3R-molybdenum diselenide (R3m, #160), sheet, 3 monolayers by r²SCAN+rVV10 (remark: doubtful) => electron affinity 4.04 eV
(100) Ga₃PAs₂ surface (Imm2, #44), t_film = 3.9 Å by DFT (PBE) => computed band gap 1.72 eV